Calculated properties

| compound | system | theory | energy relative to the unstrained cell [meV/atom] | uniaxial stress, positive in tension [GPa] |
|---|---|---|---|---|
| beta-silver aluminate | +1.5% uniaxial strain along [001] | mBEEF | 1.531 | 1.579 |
| zinc-blende Si0.5Ge0.5 | +2.4% uniaxial strain along [001] | Tersoff (force field) | 4.139 | 2.621 |